First-principles data

Crystal & System & Theory & Remark & Log10 of the uptake rate on Ru(0001) over that on HfO2 (150 °C) & Log10 of the uptake rate on Ru(0001) over that on HfO2 (250 °C) \\
\hline
bare ruthenium(0001) versus amorphous HfO$_2$, OH coverage 6.7 nm⁻² & initial uptake of bis(ethylcyclopentadienyl)ruthenium after the inhibitor butylphosphonic acid (100 Pa; a full layer wherever it stays), precursor at 10 Pa & transition-state theory on rev-vdW-DF2//r2SCAN+rVV10 (no better than guessing on published processes) & this method missed its lab check on sticking probabilities; first steps on ideal surfaces, not a film's selectivity; one patch of a glass that a learned potential made; this approach missed its lab check on selectivity; uptake on HfO2 is rough; uptake on Ru(0001) may be too low & -55.2 & -44.6 \\